DFT results

## a free-standing (010) film of 6 cation layers cut from polar orthorhombic (Pca21) Hf0.5Zr0.5O2, polar axis c, Hf and Zr in alternate planes, with 3 H2O taken up on each face per 27 Å² cell
r2SCAN+rVV10 results
remark: not checked against measurements
longitudinal surface stress along the 5.06 Å edge of the surface cell (negative if compressive): -1.35 N/m
τ⊥ (surface stress normal to the 5.06 Å cell edge, tension positive): -0.87 N/m
absolute shear surface stress along the 5.06 Å lattice vector: 0.17 N/m